- Na₂MgCl₂Br₂ (Cmmm, #65): GGA-PBEsol average electron effective mass 0.35 m_0
- Pd₅RhCo₁₀ (C222, #21): r²SCAN DOS within ~0.4 eV of EF 0.767 states/eV per atom, spin polarization ratio near the Fermi energy -74.28 %, largest atomic spin magnetic moment 2.158 Bohr magnetons
- Sc₅BiTe₄ (Immm, #71): SCAN+rVV10 cell volume per atom 25 Å³/atom
- Fe₃Ru₅ (P2/m, #10): MACE-MPA-0 (machine-learned potential) formation energy per atom 0.2 eV/atom